Simulation summary

## Ag4Zn2Si2Se3S5 in P1, +4.5% uniaxial strain along [100], other dimensions held
GGA-PBEsol results
remark: doubtful
static dielectric constant: 10.6

## K3SH in Pm-3m, No. 221
r²SCAN results
volume: 25.5 Å³/atom